Computed values

* yttrium- and scandium-doped Pca2_1 ZrO2 with the two dopants on 3.12% and 3.12% of the cation sites respectively and 1.56% of the O sites vacant for charge compensation, unstressed, disorder represented by a single Zr30YScO63 quasirandom cell: HSE06 hybrid DFT (remark: not checked against measurements) Hill bulk modulus, B_H 205 GPa, Hill shear modulus, G_H 101 GPa
* polar orthorhombic (Pca21) HfO2 with Tb on 12.5% of the cation sites and compensating vacancies on 3.12% of the O sites, stress-free, one quasi-random Hf28Tb4O62 cell: r2SCAN meta-GGA (remark: not checked against measurements) Hill bulk modulus, B_H 204 GPa, Hill shear modulus, G_H 92 GPa
* o-HfO2 (Pca21) with 12.5 cation % Y filled layer by layer into adjacent cation planes stacked along [001] and compensating vacancies at 3.12% of the O positions, Hf28Y4O62 periodic cell, no epitaxial constraint, relaxed lattice: GGA-PBEsol (remark: not checked against measurements; a more distorted form of the stress-free polar phase is lower) Hill bulk modulus, B_H 209 GPa, Hill shear modulus, G_H 98 GPa
* polar orthorhombic (Pca21) Hf0.5Zr0.5O2 with La on 3.12% of the cation sites, Al on 3.12% of the cation sites and compensating vacancies on 1.56% of the O sites, stress-free, one quasi-random Hf15Zr15LaAlO63 cell: r2SCAN meta-GGA (remark: not checked against measurements) Hill bulk modulus, B_H 194 GPa, Hill shear modulus, G_H 104 GPa
* P42/nmc-phase Hf0.75Zr0.25O2 whose cation sites are 6.25% Sc and whose O sites are 1.56% vacant, the vacancies compensating the dopant, unstressed, disorder represented by a single Hf23Zr7Sc2O63 quasirandom cell: r²SCAN+rVV10 (remark: not checked against measurements) Hill bulk modulus, B_H 191 GPa, Hill shear modulus, G_H 59 GPa
* Ce-substituted Pca2₁ ZrO2, 18.8% of cation sites, unstressed, disorder represented by a single Zr26Ce6O64 quasirandom cell: GGA-PBEsol (remark: not checked against measurements) Hill bulk modulus, B_H 207 GPa, Hill shear modulus, G_H 88 GPa
* polar o-HfO2 co-doped on the cation sublattice with Lu (12.5%) and Ta (12.5%), unstressed, disorder represented by a single Hf24Lu4Ta4O64 quasirandom cell: r2SCAN meta-GGA (remark: not checked against measurements) Hill bulk modulus, B_H 207 GPa, Hill shear modulus, G_H 111 GPa
* polar orthorhombic (Pca21) Hf0.5Zr0.5O2 with Sc on 6.25% of the cation sites, compensating vacancies on 1.56% of the O sites and uncompensated vacancies on 1.56% of the O sites, stress-free, one quasi-random Hf15Zr15Sc2O62 cell: DFT-LDA (remark: not checked against measurements) Hill bulk modulus, B_H 223 GPa, Hill shear modulus, G_H 106 GPa